First-principles data

C substituting for N (C_{N}) (next to 6 Sc) in scandium aluminum nitride (Sc6AlN7) [R-3] (1 in 14) was studied in r²SCAN, where its a equals 8.340 Å, its cell length c equals 7.719 Å, its average bond length at the dopant site (6 nearest neighbors) equals 2.259 Å and its relative change in mean atomic volume equals 0.879 %. Within r²SCAN, Ga substituting for Pb (Ga_{Pb}) in CsKCdPb intermetallic [Ama2] (1 in 8) is found to have an a of 6.824 Å, a b-axis lattice constant of 8.859 Å, a cell length c of 11.47 Å, an average bond length at the dopant site (2 nearest neighbors) of 2.668 Å and a relative change in mean atomic volume of -1.067 %. Within r²SCAN, Sc3Ir2In3 intermetallic [P-62m] is found to have an a of 7.451 Å and a cell length c of 3.291 Å. Within r²SCAN, Mg substituting for Tl (Mg_{Tl}) in francium silver thallium iodide (Fr2AgTlI6) [Fm-3m] (1 in 4) is found to have an a of 11.97 Å, an average bond length at the dopant site (6 nearest neighbors) of 2.960 Å and a relative change in mean atomic volume of -1.613 %. Zn2Sn2PSb3 [C2] was studied in GGA-PBEsol, where its a equals 13.65 Å, its b-axis lattice constant equals 6.124 Å, its cell length c equals 6.101 Å, its crystallographic density Dx equals 5.548 g cm⁻³, its mean nearest-neighbour distance equals 2.509 Å and its conventional unit cell angle β equals 116.2 degrees. Within rVV10, Bi5SbS4Te5 [P3m1] is found to have an a of 4.297 Å and a cell length c of 29.50 Å. Ge5S2Se2Te [R3m] was studied in HSE, where its a equals 3.916 Å and its cell length c equals 52.28 Å. Within r²SCAN, Ga substituting for Zn (Ga_{Zn}) in Mg5Ag5Zn2 intermetallic [C2/m] (1 in 6) is found to have an a of 7.959 Å, a b-axis lattice constant of 4.582 Å, a cell length c of 12.22 Å, an average bond length at the dopant site (11 nearest neighbors) of 2.890 Å and a relative change in mean atomic volume of 0.218 %. Lu substituting for Y in LaY2Pd9 [P4/mmm] (1 in 4) was studied in r²SCAN, where its a equals 4.127 Å, its cell length c equals 12.34 Å, its average bond length at the dopant site (12 nearest neighbors) equals 2.883 Å and its relative change in mean atomic volume equals -0.531 %. strontium iridium zinc oxide (SrIrZnO5) [C2/c] was studied in r²SCAN, where its a equals 6.670 Å, its b-axis lattice constant equals 9.375 Å and its cell length c equals 7.292 Å. NbMoPt14 [P4/mmm] was studied in r²SCAN, where its a equals 5.560 Å and its cell length c equals 7.953 Å. Within r²SCAN, Fe substituting for Al (Fe_{Al}) (site 1 of 7) in Co3Ni4Al7 intermetallic [P4mm] (7.14% Fe) is found to have an a of 2.868 Å and a cell length c of 19.66 Å.